Calculated properties

crystal, symmetry, system, method, result
CoNiGeSi3, "R3m, #160", -, HSE12+SOC, DOS near EF (about ±0.2 eV) 0.140 states/eV per atom
palladium nickel boride PdNi2B, "Cmcm, #63", +1% biaxial strain in the (001) plane, DFT (PBEsol), DOS near EF (about ±0.2 eV) 0.646 states/eV per atom; strain energy Es 1.428 meV/atom; mean biaxial stress (tension positive) 2.181 GPa